| crystal | symmetry | system | theory | average outward movement of the atoms coordinating the defect site [Å] | maximum host-atom displacement Δr_max [Å] |
|---|---|---|---|---|---|
| Au₅Sn | R32, no. 155 | neutral tin-on-gold antisite defect (next to 9 Au and 3 Sn), 24 atoms per supercell | DFT (PBE) | 0.041 | 0.171 |
| Al₂N₃Y | P3̄m1, no. 164 | neutral nitrogen-on-aluminum antisite defect, 24 atoms per supercell | DFT (PBE) | -0.024 | 0.240 |
| O₈Si₃Sn | C2, no. 5 | neutral oxygen vacancy (site 2 of 4), 24 atoms per supercell | DFT (PBEsol) | -0.323 | 0.742 |
| zircon LuO₄V | - | neutral vanadium vacancy, 36 atoms per supercell | r2SCAN meta-GGA | 0.041 | 0.114 |
| Li₅O₅Sb | C2/m, no. 12 | neutral lithium vacancy (site 2 of 3), 33 atoms per supercell | DFT (PBE) | 0.129 | 0.184 |
| Be3ZnO4 | Amm2 | neutral Be vacancy (site 2 of 2), 32-atom cell | DFT (PBE) | 0.307 | 0.350 |
| BN | P6̄m2, no. 187 | neutral boron vacancy (site 2 of 2), 36 atoms per supercell | rev-vdW-DF2 | 0.086 | 0.086 |
| AlN₅Sc₃Y | Cm, no. 8 | neutral scandium vacancy (site 1 of 3), 50 atoms per supercell | r2SCAN meta-GGA | 0.152 | 0.227 |
| VTaNbC3 | P3m1 | neutral V vacancy, 24-atom cell | DFT-LDA | 0.045 | 0.099 |
| B-Nb₂O₅ | C2/c, no. 15 | neutral niobium vacancy, 28 atoms per supercell | DFT (PBE) | 0.178 | 0.457 |
| PbFCl-type BrCaF | P4/nmm, no. 129 | neutral bromine vacancy, 24 atoms per supercell | DFT (PBEsol) | -0.002 | 0.011 |
| As₅In₆Sb | Pm, no. 6 | neutral indium vacancy (site 3 of 6), 24 atoms per supercell | r2SCAN meta-GGA | -0.195 | 0.266 |
| HfO₂ | Pca2₁, no. 29 | neutral oxygen vacancy (4-fold site), 24 atoms per supercell | r2SCAN meta-GGA | -0.008 | 0.068 |
| α-NaFeO2-type BiKS₂ | - | neutral bismuth-on-sulfur antisite defect, 28 atoms per supercell | r2SCAN meta-GGA | 0.165 | 0.315 |
| Si6C5Ge | Pmm2 | neutral C vacancy (site 3 of 3), 48-atom cell | r2SCAN meta-GGA | -0.067 | 0.379 |
| C15 W₂Zr | - | neutral tungsten vacancy, 24 atoms per supercell | DFT (PBEsol) | -0.076 | 0.077 |
| InN₄Y₃ | R3̄m, no. 166 | neutral indium vacancy, biaxial ε_∥ = +1.2% in (0001) ({111} in cubic indices), 32 atoms/cell | DFT (PBE) | 0.129 | 0.130 |
| Mo₂ReS₈W | Pmm2, no. 25 | neutral sulfur vacancy (next to 1 Mo and 2 Re), 24 atoms per supercell | r2SCAN+D3(BJ) | -0.041 | 0.149 |
| O₃W | Pm3̄m, no. 221 | neutral oxygen vacancy, 32 atoms per supercell | r2SCAN meta-GGA | 0.101 | 0.101 |
| HfSiC2 | P63mc | neutral Si-on-C antisite (next to 1 Hf and 3 Si), under +0.8% of biaxial strain in the (0001) plane (on the ordered crystal's own axes), 32-atom cell | DFT (PBEsol) | 0.291 | 0.719 |
| NiAl2O4 | Fddd | neutral Al vacancy, 28-atom cell | DFT (PBEsol) | 0.184 | 0.234 |
| GeSi₂ | Pm, no. 6 | neutral silicon vacancy (site 6 of 8), 24 atoms per supercell | DFT (PBE) | 0.340 | 0.729 |
| AlGa₄Sb₅ | Cm, no. 8 | neutral antimony vacancy (site 5 of 5), 30 atoms per supercell | DFT (PBE) | -0.318 | 0.609 |
| C₂Hf₃N | I4/mmm, no. 139 | neutral carbon vacancy, 30 atoms per supercell | DFT (PBEsol) | 0.078 | 0.106 |
| P₄Si₃ | I4̄3d, no. 220 | neutral phosphorus-on-silicon antisite defect, 28 atoms per supercell | DFT (PBE) | -0.028 | 0.067 |
| InN₃Sc₂ | P3̄m1, no. 164 | neutral indium vacancy, 48 atoms per supercell | r2SCAN meta-GGA | 0.102 | 0.112 |
| C₄Si₃Sn | P4̄3m, no. 215 | neutral silicon-on-carbon antisite defect, 32 atoms per supercell | DFT (PBEsol) | 0.255 | 0.269 |
| Bi₂Sb₂Se₃Te₃ | Cm, no. 8 | neutral antimony-on-bismuth antisite defect (next to 3 Se and 3 Te), 30 atoms per supercell | PBE+D3(BJ) | -0.052 | 0.073 |
| MgO₂Zn | Pmc2₁, no. 26 | neutral magnesium vacancy, 32 atoms per supercell | DFT (PBE) | 0.254 | 0.398 |
| GeSi | C2/c, no. 15 | neutral silicon vacancy, 32 atoms per supercell | r2SCAN meta-GGA | -0.390 | 1.120 |
| Cl₄MnNa₂ | Pbam, no. 55 | neutral sodium vacancy, 28 atoms per supercell | DFT (PBEsol) | 0.073 | 0.343 |
| CuPt-ordered In2AsSb | R3m | neutral As-on-In antisite (next to 1 As and 3 Sb), 28-atom cell | DFT (PBEsol) | -0.044 | 0.083 |